[r²SCAN] ScRu2Ga in P4/mmm, No. 123: electrons per atom (filled shells, Sc 3d) = 1.8, band centre from the Fermi level (filled shells, Sc 3d) = -1.81 eV, electrons per atom (filled shells, Ru 4d) = 7.5, band centre from the Fermi level (filled shells, Ru 4d) = -1.81 eV, electrons per atom (filled shells, Ga 4s) = 1.1, band centre from the Fermi level (filled shells, Ga 4s) = -7.00 eV
[r²SCAN] Ba2Pd6BP in R-3m, No. 166: electrons per atom (filled shells, Ba 5p) = 6.0, band centre from the Fermi level (filled shells, Ba 5p) = -13.48 eV, electrons per atom (filled shells, Pd 4d) = 9.4, band centre from the Fermi level (filled shells, Pd 4d) = -3.06 eV, electrons per atom (filled shells, B 2p) = 2.5, band centre from the Fermi level (filled shells, B 2p) = -3.93 eV
[r2SCAN+U] Ca3YV4O12 in Pm, No. 6: electrons per atom (filled shells, Y 4d) = 1.1, band centre from the Fermi level (filled shells, Y 4d) = -4.98 eV, electrons per atom (filled shells, V 3d) = 3.0, band centre from the Fermi level (filled shells, V 3d) = -4.04 eV, electrons per atom (filled shells, O 2p) = 5.0, band centre from the Fermi level (filled shells, O 2p) = -4.46 eV
[r²SCAN] Cu3GeS4 in Pmn2_1, No. 31: electrons per atom (filled shells, Cu 3d) = 9.6, band centre from the Fermi level (filled shells, Cu 3d) = -2.12 eV, electrons per atom (filled shells, Ge 4s) = 1.3, band centre from the Fermi level (filled shells, Ge 4s) = -10.50 eV, electrons per atom (filled shells, Ge 4p) = 2.2, electrons per atom (filled shells, S 3p) = 4.8
[r²SCAN] Nb5MnRu10B4 in P4/m: electrons per atom (filled shells, B 2p) = 2.4, band centre from the Fermi level (filled shells, B 2p) = -4.58 eV
[r²SCAN] Ti6RhAu in Pm-3, No. 200: electrons per atom (filled shells, Ti 3d) = 2.9, band centre from the Fermi level (filled shells, Ti 3d) = -1.33 eV, electrons per atom (filled shells, Rh 4d) = 8.3, band centre from the Fermi level (filled shells, Rh 4d) = -2.94 eV, electrons per atom (filled shells, Au 5d) = 9.4, band centre from the Fermi level (filled shells, Au 5d) = -5.71 eV
[r²SCAN] LaNi2In3 in P6/mmm, No. 191: electrons per atom (filled shells, In 5s) = 1.0, band centre from the Fermi level (filled shells, In 5s) = -6.39 eV, electrons per atom (filled shells, In 5p) = 2.3, band centre from the Fermi level (filled shells, In 5p) = -3.24 eV
[r2SCAN+U] KNaFeSi4O10 in P-1, No. 2: electrons per atom (filled shells, O 2p) = 5.2, band centre from the valence band top (filled shells, O 2p) = -5.07 eV
[r²SCAN] Ni21InB20 in Pm-3m, No. 221: electrons per atom (filled shells, Ni 3d) = 8.8, band centre from the Fermi level (filled shells, Ni 3d) = -2.33 eV, electrons per atom (filled shells, In 5s) = 1.3, band centre from the Fermi level (filled shells, In 5s) = -6.26 eV, electrons per atom (filled shells, In 5p) = 2.1, band centre from the Fermi level (filled shells, In 5p) = -3.43 eV
[r²SCAN] IrGa in C2/m, No. 12: electrons per atom (filled shells, Ir 5d) = 8.1, band centre from the Fermi level (filled shells, Ir 5d) = -3.14 eV, electrons per atom (filled shells, Ga 4s) = 1.0, band centre from the Fermi level (filled shells, Ga 4s) = -8.13 eV, electrons per atom (filled shells, Ga 4p) = 2.1, band centre from the Fermi level (filled shells, Ga 4p) = -5.06 eV
[r²SCAN] Sm2Mo2C3 in C2/m, No. 12: electrons per atom (filled shells, Sm 5d) = 2.1, electrons per atom (filled shells, Mo 4d) = 5.0, band centre from the Fermi level (filled shells, Mo 4d) = -3.32 eV, electrons per atom (filled shells, C 2p) = 3.1, band centre from the Fermi level (filled shells, C 2p) = -3.61 eV
[r2SCAN+U+rVV10] orthorhombic copper germanate: electrons per atom (filled shells, O 2p) = 5.1, band centre from the valence band top (filled shells, O 2p) = -3.29 eV
[r²SCAN] Ba2Pd4CuGa3 in P-4m2: electrons per atom (filled shells, Ba 5p) = 5.9, band centre from the Fermi level (filled shells, Ba 5p) = -13.39 eV, electrons per atom (filled shells, Pd 4d) = 9.4, band centre from the Fermi level (filled shells, Pd 4d) = -3.17 eV, electrons per atom (filled shells, Cu 3d) = 9.8, band centre from the Fermi level (filled shells, Cu 3d) = -2.38 eV
[r²SCAN] BaMgZnO3 in Cmcm, No. 63: electrons per atom (filled shells, Ba 5p) = 5.9, band centre from the valence band top (filled shells, Ba 5p) = -12.08 eV, electrons per atom (filled shells, Zn 3d) = 9.9, band centre from the valence band top (filled shells, Zn 3d) = -5.03 eV, electrons per atom (filled shells, O 2p) = 5.4, band centre from the valence band top (filled shells, O 2p) = -2.42 eV
[r2SCAN+U] SrLa3Mn3CrO12 in R3, No. 146: electrons per atom (filled shells, Cr 3d) = 4.1, band centre from the valence band top (filled shells, Cr 3d) = -3.02 eV, electrons per atom (filled shells, O 2p) = 5.0, band centre from the valence band top (filled shells, O 2p) = -3.82 eV
[r²SCAN] ScMgPdAl in F-43m: electrons per atom (filled shells, Sc 3d) = 2.1, band centre from the Fermi level (filled shells, Sc 3d) = -1.79 eV, electrons per atom (filled shells, Pd 4d) = 9.3, band centre from the Fermi level (filled shells, Pd 4d) = -3.59 eV, electrons per atom (filled shells, Al 3p) = 3.0, band centre from the Fermi level (filled shells, Al 3p) = -2.55 eV
[r²SCAN] Zr2MnRu5B2 in P4/mbm, No. 127: electrons per atom (filled shells, Zr 4d) = 2.9, band centre from the Fermi level (filled shells, Zr 4d) = -2.69 eV, electrons per atom (filled shells, Mn 3d) = 5.5, band centre from the Fermi level (filled shells, Mn 3d) = -2.58 eV, electrons per atom (filled shells, Ru 4d) = 7.3, band centre from the Fermi level (filled shells, Ru 4d) = -2.64 eV
[r2SCAN+rVV10] C5H3N3 in P2_12_12_1, No. 19: electrons per atom (filled shells, C 2p) = 2.6, band centre from the valence band top (filled shells, C 2p) = -4.97 eV, electrons per atom (filled shells, H 1s) = 0.7, band centre from the valence band top (filled shells, H 1s) = -5.71 eV, electrons per atom (filled shells, N 2p) = 3.6, band centre from the valence band top (filled shells, N 2p) = -3.09 eV
[r²SCAN] ScRh2Al in P4/mmm: electrons per atom (filled shells, Sc 3d) = 1.8, band centre from the Fermi level (filled shells, Sc 3d) = -3.15 eV, electrons per atom (filled shells, Rh 4d) = 8.4, band centre from the Fermi level (filled shells, Rh 4d) = -3.04 eV, electrons per atom (filled shells, Al 3p) = 2.2, band centre from the Fermi level (filled shells, Al 3p) = -3.61 eV
[r²SCAN] Ca5Zn4Ga in P4/mmm: electrons per atom (filled shells, Zn 3d) = 10, band centre from the Fermi level (filled shells, Zn 3d) = -7.15 eV, electrons per atom (filled shells, Ga 4s) = 1.7, band centre from the Fermi level (filled shells, Ga 4s) = -5.83 eV, electrons per atom (filled shells, Ga 4p) = 3.0, band centre from the Fermi level (filled shells, Ga 4p) = -1.40 eV
[r²SCAN] SrPdGa3 in Cmcm, No. 63: electrons per atom (filled shells, Pd 4d) = 9.3, band centre from the Fermi level (filled shells, Pd 4d) = -3.33 eV, electrons per atom (filled shells, Ga 4s) = 1.2, band centre from the Fermi level (filled shells, Ga 4s) = -6.19 eV, electrons per atom (filled shells, Ga 4p) = 2.3, band centre from the Fermi level (filled shells, Ga 4p) = -2.92 eV
[r2SCAN+rVV10] Y6Si2Te3S in C2/m: electrons per atom (filled shells, Y 4d) = 2.1, band centre from the Fermi level (filled shells, Y 4d) = -3.09 eV, electrons per atom (filled shells, Si 3p) = 3.3, band centre from the Fermi level (filled shells, Si 3p) = -1.89 eV, electrons per atom (filled shells, Te 5s) = 1.6, band centre from the Fermi level (filled shells, Te 5s) = -12.31 eV
[r2SCAN+rVV10] CdBiSb in P1, No. 1: electrons per atom (filled shells, Sb 5s) = 1.8, band centre from the Fermi level (filled shells, Sb 5s) = -9.11 eV, electrons per atom (filled shells, Sb 5p) = 3.6, band centre from the Fermi level (filled shells, Sb 5p) = -2.75 eV
[r²SCAN] Y8Mg2In in C2/m, No. 12: electrons per atom (filled shells, Y 4d) = 2.2, band centre from the Fermi level (filled shells, Y 4d) = -0.97 eV, electrons per atom (filled shells, In 5s) = 1.2, band centre from the Fermi level (filled shells, In 5s) = -5.59 eV, electrons per atom (filled shells, In 5p) = 2.7, band centre from the Fermi level (filled shells, In 5p) = -1.64 eV